When In$_7$Pb$_2$ (P$\bar{3}$1m) is calculated with PBEsol, the calculated bandgap energy is 0.00 eV.
We ran SCAN+rVV10 on In2B2NSb3 (P3m1) and found that its E$_f$ is 0.29 eV per atom.